Calculations on tetragonal (P42/nmc) Hf0.5Zr0.5O2 with Y on 6.25% of the cation sites and W on 3.12% of the cation sites (stress-free, one quasi-random Zr15Hf14Y2WO64 cell) with r2SCAN+rVV10 yield an average effective coordination number of W of 4.5, a mean bond length of tungsten atoms of 1.854 Å, an average effective coordination number of O of 3.3 and a mean bond length of oxygen atoms of 2.136 Å.